Calculated properties

When AuAl [P21/m] (r²SCAN meta-GGA geometry, axes labelled c, a, b from longest to shortest) is calculated with LAK, the ⟨vF⟩ is 11.8 ×10⁵ m/s.

When a suspended (0001)-oriented film, 4.93 nm in thickness, of MoP [P-6m2] (31-layer slab, Mo-terminated on both sides) is calculated with PBEsol on rescaled r²SCAN geometries (remark: not checked against measurements), the energy per atom relative to the bulk crystal at 0 K (excess atoms referenced to Mo metal) is 0.126 eV atom⁻¹ and the E_excess/A_nominal at 0 K (surplus atoms vs. metallic Mo) is 3.49 J/m2.

When the gas-phase reaction ZrCl3(O2CH) → ZrHCl3 + CO2 is calculated with ωB97M-V//PBE0-D3(BJ) (remark: not checked against measurements), the 298 K reaction enthalpy is 177.5 kJ mol⁻¹, the ΔrG (298 K, 1 bar) is 135 kJ mol⁻¹, the ΔrG (500 K, 1 bar) is 105 kJ mol⁻¹ and the ΔrG (700 K, 1 bar) is 75 kJ mol⁻¹.

We ran r²SCAN+rVV10 on ZnO in the flat-layer P6_3/mmc-type hexagonal structure (planarity imposed), with Na on 16.7% and Al on 16.7% of cation sites (fully relaxed, single Zn32Na8Al8O48 SQS) and found that its effective coordination number (ECN) of O is 4.0 and its average bond distance of O to its bonded neighbors is 1.988 Å.